kononovite (NaMgSO4F), neutral V_O center (site 1 of 2), 32-atom supercell
functional: DD-PBE0
calculated max. energy gap near EF: 9.063 eV
calculated occupied-unoccupied gap: 9.063 eV

Y3ScAg2(101) surface in P4/mmm, 13.6 Å thick film
functional: r2SCAN
density of states within about 0.2 eV of the Fermi energy: 1.078 states/eV per atom

YScSb2 in P-3m1
functional: r2SCAN
a-axis length: 4.256 angstrom
unit-cell parameter c: 7.227 angstrom

MnS2O6F2 in P-3
functional: PBEsol+DMFT
highest long-lived on-site d-electron moment in the paramagnetic (PM) phase: 4.861 μB
maximum short-time (τ = 0) d-shell moment: 4.875 μB

Zr2Zn3Ga3 in Pmmm, Si substituting for Ga (next to 2 Ga, 6 Zn and 4 Zr), 1 in 12
functional: PBEsol
substitution energy: 0.1 eV

Cd4ZnSe4Te in Cm, neutral Te_i center, 30-atom supercell
functional: LDA
calculated max. energy gap near EF: 0.224 eV
calculated occupied-unoccupied gap: 0.224 eV

TaVMo8Si6 in C2, neutral v_Si center (next to 8 Mo and 2 Si), 32-atom supercell
functional: HISS
density of states within about 0.4 eV of the Fermi energy: 0.462 states/eV per atom

SnTe (tin monotelluride) in Pnma
functional: r²SCANh
calculated max. energy gap near EF: 0.708 eV
calculated occupied-unoccupied gap: 0.708 eV
lab value: SnTe (NaCl type, Fm-3m): band gap 0.18 eV (300 K)